MnP-type WP (Pnma) by DFT-PBEsol => N(E) within ~0.2 eV of EF 0.395 states/eV per atom
CoNiAsI (P3m1), sheet, 2 layers by DFT (LDA) => N(E) within ~0.2 eV of EF 0.877 states/eV per atom
TaNb2C3 (Immm), (010) surface, 6.7 Å film by DFT-PBEsol (remark: doubtful) => N(E) within ~0.2 eV of EF 0.384 states/eV per atom
MoAl5 (P6322), (10-10) surface, 12.8 Å film by DFT-PBE => N(E) within ~0.2 eV of EF 0.352 states/eV per atom
tetragonal CuH2 (P4_2/mnm) by DFT (LDA) => N(E) within ~0.2 eV of EF 0.160 states/eV per atom
monoclinic Fe2Ni3(100) (C2/m), t_film = 10.7 Å by DFT-PBEsol => N(E) within ~0.2 eV of EF 1.004 states/eV per atom, near-EF spin polarization -67.48 %, largest on-site spin moment 2.890 μB
trigonal ZrTa2C3(10-10) (P-3m1), t_film = 5.6 Å by DFT-PBE => N(E) within ~0.2 eV of EF 0.543 states/eV per atom
hexagonal MnBi(11-20) (P6_3/mmc), t_film = 4.2 Å by MS2 => N(E) within ~0.2 eV of EF 0.559 states/eV per atom, near-EF spin polarization -0.89 %, largest on-site spin moment 3.642 μB
tetragonal FeCoNiAl(110) (P4mm), t_film = 6.1 Å by DFT-PBEsol => N(E) within ~0.2 eV of EF 0.516 states/eV per atom, near-EF spin polarization -26.90 %, largest on-site spin moment 2.825 μB
PtNiSi2, (010) film, around 11 Å in thickness, indices relative to the ordered structure's axes, outermost Si exchanged for Al by vdW-DF-cx => N(E) within ~0.2 eV of EF 0.448 states/eV per atom
CoAg (R-3m) by BLYP => N(E) within ~0.2 eV of EF 1.077 states/eV per atom, mean Fermi velocity ⟨vF⟩ 3.309 10⁵ m/s, near-EF spin polarization -73.63 %, largest on-site spin moment 1.696 μB
TiVN2 (P4/mmm), (110) surface, 4.1 Å film by DFT (LDA) => N(E) within ~0.2 eV of EF 0.858 states/eV per atom
RuPdSi4 (R-3m), (11-20) surface, 8.0 Å film by DFT-PBEsol => N(E) within ~0.2 eV of EF 0.561 states/eV per atom
monoclinic Pd2HgCoO4(100) (C2/m), t_film = 5.9 Å by DFT (LDA) => N(E) within ~0.2 eV of EF 0.452 states/eV per atom
CuZn (R-3m), (10-10) surface, 3.8 Å film by DFT-PBE (remark: doubtful) => N(E) within ~0.2 eV of EF 0.400 states/eV per atom
RbKRe4As4 (C2/m) by DFT-PBEsol => N(E) within ~0.2 eV of EF 0.488 states/eV per atom